First-principles data

Compound, Space group, Functional, Minimum optical phonon frequency ω_min at the Γ point (imaginary modes negative) [cm-1]
Ag₃Al₂Zn₃, P-62m, DFT-PBEsol, 16.96
AsGa₄NP₂, Pmm2, PET-OMat-S (machine-learned potential), 71.50